Computed values

We ran r²SCAN on Ga7MoSi8O28 [P1] and found that its B0 is 128 GPa.

We ran PBEsol on cubic ZrNi4Sn [F-43m, No. 216] and found that its B0 is 187 GPa.

When orthorhombic BaCu2GeTe4 [Ama2, No. 40] is calculated with r2SCAN+rVV10, the B0 is 28 GPa.

We ran r2SCAN+rVV10 on hexagonal TiAs [P63/mmc, No. 194] and found that its B0 is 131 GPa.

When TmMn2O5 [Pbam] is calculated with r2SCAN+U, the B0 is 181 GPa.

When trigonal BiMn2O6 [P-31m, No. 162] is calculated with r²SCAN, the B0 is 175 GPa.

When tetragonal NiCu2Zn5 [I4/mmm, No. 139] is calculated with r2SCAN+rVV10, the B0 is 140 GPa.

We ran r²SCAN on tetragonal Cd5TeS4 [I-4, No. 82] and found that its B0 is 55 GPa.

When orthorhombic Tm3Al4 [Cmcm, No. 63] is calculated with r²SCAN, the B0 is 76 GPa.

When triclinic Cd8Zn3PdTe12 [P1, No. 1] is calculated with r2SCAN+rVV10, the B0 is 45 GPa.

We ran r²SCAN on orthorhombic Rh6AuIn5 [Cmmm, No. 65] and found that its B0 is 176 GPa.

We ran r²SCAN on hexagonal Sc5MgIn3 [P63/mcm, No. 193] and found that its B0 is 68 GPa.

When antiperovskite La3AlC is calculated with r2SCAN+rVV10, the B0 is 59 GPa.

We ran r²SCAN on triclinic Y2Te5O13 [P-1, No. 2] and found that its B0 is 38 GPa.

When hexagonal Ta2MnAl3 [P63/mmc, No. 194] is calculated with r2SCAN+rVV10, the B0 is 164 GPa.

We ran r2SCAN+rVV10 on monoclinic Ba2Cu2S3 [C2/m, No. 12] and found that its B0 is 50 GPa.